{"formula": "MgAgZn2", "sg": "I4/mmm", "case": "Au substituting for Zn, 1 in 16", "xc": "r²SCAN", "remark": "doubtful: the k-mesh, or the interpolation on it, may be too coarse", "lattice constant a [Å]": 3.997, "lattice constant c [Å]": 8.059}
{"formula": "TiMo2CrC4", "sg": "Pmm2, #25", "xc": "PBEsol", "lattice constant a [Å]": 2.876, "lattice constant b [Å]": 5.476, "lattice constant c [Å]": 4.935, "density [g/cm³]": 7.260, "mean distance to the nearest neighbour [Å]": 2.099, "mean distance from Ti to its 6 nearest neighbours [Å]": 2.216}
{"formula": "Ti3Nb2Ge3", "sg": "P6_3/mcm, #193", "case": "hafnium dopant on a titanium site, 1 in 12", "xc": "r²SCAN", "lattice constant a [Å]": 7.642, "lattice constant c [Å]": 5.311, "mean distance from the doped site to its 5 nearest neighbours [Å]": 2.789, "change in volume per atom [%]": 0.663}
{"formula": "ordered Ta0.5Nb0.5C", "sg": "P-6m2, #187", "case": "tin dopant on a niobium site, 1 in 8", "xc": "r²SCAN", "lattice constant a [Å]": 3.699, "lattice constant c [Å]": 4.464, "mean distance from the doped site to its 5 nearest neighbours [Å]": 2.201, "change in volume per atom [%]": 0.983}
{"formula": "ordered Ge0.625Si0.375", "sg": "P-4m2, #115", "case": "antimony dopant on a germanium site (site 3 of 3), 1 in 20", "xc": "r²SCAN", "lattice constant a [Å]": 3.970, "lattice constant c [Å]": 11.16, "mean distance from the doped site to its 4 nearest neighbours [Å]": 2.621, "change in volume per atom [%]": 1.282}
{"formula": "ZnPbTi4N2", "sg": "P-6m2", "case": "O substituting for N, 12.5% O", "xc": "r2SCAN+rVV10", "lattice constant a [Å]": 3.083, "lattice constant c [Å]": 13.48, "mean distance from the doped site to its 6 nearest neighbours [Å]": 2.128, "change in volume per atom [%]": -0.073}
{"formula": "SrCuSi2", "sg": "P2_1/m, #11", "xc": "PBEsol", "lattice constant a [Å]": 4.282, "lattice constant b [Å]": 4.008, "lattice constant c [Å]": 8.937, "density [g/cm³]": 4.623, "mean distance to the nearest neighbour [Å]": 2.587, "mean distance from Si to its 3 nearest neighbours [Å]": 2.410}
{"formula": "MgAu7Al2", "sg": "I4/mmm", "xc": "r²SCAN", "lattice constant a [Å]": 4.286, "lattice constant c [Å]": 19.55, "density [g/cm³]": 13.47, "mean distance to the nearest neighbour [Å]": 2.654, "shortest distance between two atoms [Å]": 2.589}
{"formula": "LaSnO", "sg": "P4/nmm, #129", "xc": "r²SCAN", "lattice constant a [Å]": 4.082, "lattice constant c [Å]": 8.445}
{"formula": "CsCu4S3", "sg": "P4/mmm, #123", "case": "manganese dopant on a copper site, 1 in 16", "xc": "r²SCAN", "lattice constant a [Å]": 3.946, "lattice constant c [Å]": 9.777, "mean distance from the doped site to its 4 nearest neighbours [Å]": 2.382, "change in volume per atom [%]": 0.802}
{"formula": "2H-MoTe2", "expt.": "a = 3.517 Å (trigonal prismatic coordination)", "xc": "rev-vdW-DF2", "lattice constant a [Å]": 3.534, "lattice constant c [Å]": 14.06}
{"formula": "La2RhPt3Si4", "sg": "C222", "case": "Sr substituting for La, 1 in 6", "xc": "PBEsol", "lattice constant a [Å]": 5.917, "lattice constant b [Å]": 5.995, "lattice constant c [Å]": 9.957, "mean distance from the doped site to its 16 nearest neighbours [Å]": 3.245, "change in volume per atom [%]": 0.045}
{"formula": "NbW2MoS8", "sg": "Pm, #6", "xc": "r2SCAN+D3(BJ)", "lattice constant a [Å]": 7.108, "lattice constant b [Å]": 3.217, "lattice constant c [Å]": 9.587, "density [g/cm³]": 6.211, "mean distance to the nearest neighbour [Å]": 2.407, "β of the conventional cell [°]": 97.42}
{"formula": "CaTiF6", "sg": "Fm-3m, #225", "xc": "HSE06", "lattice constant a [Å]": 8.262, "density [g/cm³]": 2.378, "mean distance to the nearest neighbour [Å]": 1.917, "shortest distance between two atoms [Å]": 1.868}
{"formula": "WReS2Se2", "sg": "Cm", "xc": "r2SCAN+D3(BJ)", "lattice constant a [Å]": 12.87, "lattice constant b [Å]": 3.214, "lattice constant c [Å]": 5.604, "density [g/cm³]": 8.543, "mean distance to the nearest neighbour [Å]": 2.424, "β of the conventional cell [°]": 96.93}
{"formula": "Ta4CuGa", "sg": "P4/mcc, #124", "case": "niobium dopant on a tantalum site, 1 in 16", "xc": "r²SCAN", "lattice constant a [Å]": 6.261, "lattice constant c [Å]": 5.010, "mean distance from the doped site to its 5 nearest neighbours [Å]": 2.690, "change in volume per atom [%]": 0.090}
{"formula": "Mo3VS4Se4", "sg": "Imm2, #44", "case": "tungsten dopant on a molybdenum site (next to 4 S and 2 Se), 1 in 6", "xc": "r2SCAN+rVV10", "lattice constant a [Å]": 3.241, "lattice constant b [Å]": 25.21, "lattice constant c [Å]": 5.612, "mean distance from the doped site to its 6 nearest neighbours [Å]": 2.439, "change in volume per atom [%]": 0.092}
{"formula": "NbRhSb", "sg": "F-43m, #216", "xc": "r²SCAN", "lattice constant a [Å]": 6.191, "density [g/cm³]": 8.889, "mean distance to the nearest neighbour [Å]": 2.681, "shortest distance between two atoms [Å]": 2.681}
{"formula": "ordered AlP0.5As0.5", "sg": "R-3m, #166", "case": "antimony dopant on an arsenic site, 5.56% Sb", "xc": "r²SCAN", "lattice constant a [Å]": 3.636, "lattice constant c [Å]": 36.20, "mean distance from the doped site to its 6 nearest neighbours [Å]": 2.787, "change in volume per atom [%]": 0.942}
{"formula": "ordered ZnSe0.5Te0.5", "sg": "Pmm2, #25", "case": "arsenic dopant on a tellurium site (site 2 of 2), 8.33% As", "xc": "r²SCAN", "lattice constant a [Å]": 4.129, "lattice constant b [Å]": 12.50, "lattice constant c [Å]": 5.868, "mean distance from the doped site to its 4 nearest neighbours [Å]": 2.398, "change in volume per atom [%]": -1.214}
{"formula": "Hf3CoSi3", "sg": "C2/m, #12", "case": "arsenic dopant on a silicon site (next to 3 Co, 5 Hf and 1 Si), 1 in 18", "xc": "r²SCAN", "lattice constant a [Å]": 9.819, "lattice constant b [Å]": 3.809, "lattice constant c [Å]": 12.67, "mean distance from the doped site to its 9 nearest neighbours [Å]": 2.593, "change in volume per atom [%]": 0.265}
{"formula": "BiSb3S6", "sg": "P2_1/m, #11", "xc": "PBEsol", "lattice constant a [Å]": 11.30, "lattice constant b [Å]": 3.867, "lattice constant c [Å]": 11.40, "density [g/cm³]": 5.243, "mean distance to the nearest neighbour [Å]": 2.581, "β of the conventional cell [°]": 102.8}
{"formula": "ordered Ta0.9375Nb0.0625", "sg": "Cmmm, #65", "case": "molybdenum dopant on a tantalum site (site 2 of 7), 1 in 45", "xc": "r²SCAN", "lattice constant a [Å]": 6.637, "lattice constant b [Å]": 9.301, "lattice constant c [Å]": 9.339, "mean distance from the doped site to its 8 nearest neighbours [Å]": 2.802, "change in volume per atom [%]": -0.339}
{"formula": "MnAu3", "sg": "Fmmm", "xc": "PBEsol", "lattice constant a [Å]": 5.704, "lattice constant b [Å]": 5.721, "lattice constant c [Å]": 16.09}